DFT results

gaseous Ni(OH)(hfac), name: (hexafluoroacetylacetonato)(hydroxo)nickel by ωB97M-V//ωB97X-D3(BJ) -> ground-state multiplicity 3